DFT results

Crystal & Space group & System & Functional & Upper cut-off frequency enclosing 50% of the integrated spectral thermal conductivity κ(ω) for 100 nm grains [1/cm] & Upper cut-off frequency enclosing 90% of the integrated spectral thermal conductivity κ(ω) for 100 nm grains [1/cm] \\
\hline
Ba2Sc2O5 & Pnma & at 300 K & r2SCAN meta-GGA & 60 & 372 \\
Mg6MnVO8 & P4/mmm & at 600 K & r2SCAN+U & 160 & 365 \\